DFT results

At the r2SCAN+rVV10 level, CaLaAuTe<sub>3</sub> (C2/m) shows a centroid of the occupied Te 5s PDOS (E<sub>VBM</sub> = 0) of -11.07 eV, an occupation n_5p per Te atom of 4.8 and a centroid of the occupied Te 5p PDOS (E<sub>VBM</sub> = 0) of -2.53 eV. At the r2SCAN+rVV10 level, KGd<sub>2</sub>CuSe<sub>4</sub> (Cmcm) shows a centroid of the occupied Cu 3d PDOS (E<sub>VBM</sub> = 0) of -1.84 eV, an occupation n_4p per Se atom of 4.8 and a centroid of the occupied Se 4p PDOS (E<sub>VBM</sub> = 0) of -2.65 eV.